Computed values

When kesterite Ag<sub>2</sub>ZnSnTe<sub>4</sub> (+0.75% biaxial strain in the (001) plane) is calculated with GW (G0W0 from HSE06), the calculated VBM–CBM gap is 0.96 eV.

When BeO [F-43m] (+1% biaxial strain in the (110) plane) is calculated with SevenNet-0 (machine-learned potential), the ΔE vs. the undeformed cell is 2.123 meV per atom and the average in-plane stress (σ<sub>xx</sub> + σ<sub>yy</sub>)/2 (tensile > 0) is 4.722 GPa.

When Cs<sub>3</sub>ClBr<sub>2</sub> [P-3m1] is calculated with MACE-MPA-0 (machine-learned potential), the polycrystalline shear modulus in the Voigt-Reuss-Hill approximation is 4.85 GPa, the VRH-averaged elastic modulus E is 12.73 GPa, the elastic stiffness constant C<sub>11</sub> is 17.66 GPa, the elastic stiffness constant C<sub>12</sub> is 7.37 GPa, the elastic stiffness constant C<sub>13</sub> is 9.05 GPa and the elastic stiffness constant C<sub>33</sub> is 15.13 GPa.

We ran r2SCAN on CdAl<sub>4</sub>Sb<sub>4</sub>Te [R3m] and found that its volume is 30.5 Å³ per atom.

We ran PBEsol on NiSc<sub>2</sub>O [R3m] (remark: without LO-TO splitting) and found that its top zone-centre optical mode is 382 cm-1.

We ran r2SCAN on Na<sub>2</sub>SnBr<sub>4</sub> [Cmmm] (remark: doubtful) and found that its reciprocal of the direction-averaged inverse hole effective mass is 1.379 m_0.

When AlB<sub>2</sub>P<sub>3</sub> [P3m1] (at 2.5 GPa) is calculated with PET-MAD-S 1.6 (machine-learned potential), the volume is 14.0 Å³ per atom.

We ran optB88-vdW on HfPtS<sub>4</sub> [P-3m1] (-1% biaxial strain in the (0001) plane) and found that its ΔE vs. the undeformed cell is 2.487 meV per atom and its average in-plane stress (σ<sub>xx</sub> + σ<sub>yy</sub>)/2 (tensile > 0) is -1.966 GPa.